At the r2SCAN level, Ga3La2Sn3 (Pmmm, orthorhombic) shows an E_form of -0.54 eV per atom.
At the r2SCAN level, GaYZn2 (P63/mmc, hexagonal) shows an E_form of -0.44 eV per atom.